Simulation summary

(100)-oriented Ti3MoSi2C6 surface (space group C2, #5), 4.8 Å thick layer
functional: DFT (r2SCAN)
density of states within about 0.2 eV of the Fermi level: 0.269 states/eV per atom

(11-20)-oriented ZrVC2 surface (space group R-3m, #166), 9.3 Å thick layer
functional: DFT (r2SCAN)
density of states within about 0.2 eV of the Fermi level: 0.452 states/eV per atom

HfTaN2 (space group P-6m2), (11-20) surface, 6.1 Å film
functional: vdW-DF2
density of states within about 0.2 eV of the Fermi level: 0.453 states/eV per atom

(0001)-oriented LuAl3 surface (space group P6_3/mmc, #194), 9.2 Å thick layer
functional: DFT (LDA)
density of states within about 0.2 eV of the Fermi level: 0.649 states/eV per atom

(100)-oriented LaNi2Ge2 surface (space group I4/mmm, #139), 4.2 Å thick layer
functional: DFT (PBEsol)
density of states within about 0.2 eV of the Fermi level: 0.879 states/eV per atom

Mo2N (space group R-3m, #166)
functional: WC
density of states within about 0.2 eV of the Fermi level: 0.558 states/eV per atom
mean Fermi velocity: 4.172 10⁵ m/s

YbBiSb (space group Amm2, #38)
functional: DFT (PBE)
remark: doubtful
density of states within about 0.2 eV of the Fermi level: 0.745 states/eV per atom

VSnSe4 (space group P2/m, #10)
functional: DFT (LDA)
density of states within about 0.2 eV of the Fermi level: 0.571 states/eV per atom
spin polarisation near the Fermi level: 31.29 %
largest spin moment on one atom: 0.774 μB

ScNbSiGe (space group Pmc21), (010) surface, 5.2 Å film
functional: DFT (PBEsol)
density of states within about 0.2 eV of the Fermi level: 0.926 states/eV per atom

(110)-oriented eta-AuSn4 surface (space group Ccce, #68), 5.8 Å thick layer
functional: DFT (PBE)
remark: doubtful
density of states within about 0.2 eV of the Fermi level: 0.458 states/eV per atom

(001)-oriented C49-TiSi2 surface, 8.9 Å thick layer
functional: DFT (PBE)
density of states within about 0.2 eV of the Fermi level: 0.363 states/eV per atom

(001)-oriented TiN surface, 4.3 Å thick layer
functional: AM05
density of states within about 0.2 eV of the Fermi level: 0.480 states/eV per atom

Al2Cu (space group Cmcm), (010) surface, 5.8 Å film
functional: DFT (PBEsol)
density of states within about 0.2 eV of the Fermi level: 0.469 states/eV per atom

NbReGe4 (space group C2/m, #12)
functional: DFT (PBEsol)
density of states within about 0.2 eV of the Fermi level: 0.322 states/eV per atom

(001)-oriented NaCl-type ScSb surface, 11.5 Å thick layer
functional: DFT (LDA)
density of states within about 0.2 eV of the Fermi level: 0.199 states/eV per atom

(11-20)-oriented Nb2CSb MAX phase surface, 6.6 Å thick layer
functional: DFT (r2SCAN)
density of states within about 0.2 eV of the Fermi level: 0.628 states/eV per atom